First-principles data

Compound  Space group  System  Functional  Result  observed
Fe4HfMn  F-43m, No. 216  -  r²SCAN  energy of the cheapest swap of two unlike atoms 0.01 eV  -
Al2C2Hf3Ta  P3m1, No. 156  (01-11) surface  r2SCAN+rVV10  surface energy 2.48 J/m²  -
GeO4Sn  Cmmm, No. 65  (331) surface  r2SCAN+rVV10  surface energy 1.65 J/m²  -
AlSb  F-43m  -  QSGW  calculated band gap 2.22 eV  band gap 1.6 eV (zincblende, 0 K)